DFT results

We ran PBE on Si9Ge3N16 (space group #1) (biaxial ε∥ = -0.5%, (100) plane) and found that its lowest zone-center optical phonon frequency (negative if imaginary) is 150.9 cm⁻¹, its average electronic part of the relative permittivity is 4.501 and its directionally averaged long-wavelength refractive index is 2.122. We ran RPBE on 3C-SiC (space group F-43m) (+1.2% uniaxial strain along [001]) and found that its lowest zone-center optical phonon frequency (negative if imaginary) is 761.6 cm⁻¹.